r2SCAN meta-GGA run on Cs2Mg2KTlTe4 (Cm), +1.5% shear strain between [100] and [010] finished: average electron effective mass = 0.69 m0